First-principles data

DFT-PBEsol gives WSiC₂ in P3m1 (at 8 GPa) a mean atomic volume of 11.1 Å^3/atom.